r2SCAN predicts that Zn2CuMg3 (#65) has a nearest neighbours (Mg–Cu) of 2.70 Å and a nearest neighbours (Mg–Zn) of 2.79 Å. r2SCAN gives Sn2Ag2Ca2Sr (#166) a states at the Fermi level per eV per atom of its element (Sr 4d) of 0.12, a states at the Fermi level per eV per atom of its element (Ca 3d) of 0.18, a states at the Fermi level per eV per atom of its element (Ag 4d) of 0.016, a states at the Fermi level per eV per atom of its element (Sn 5s) of 0.001 and a states at the Fermi level per eV per atom of its element (Sn 5p) of 0.10.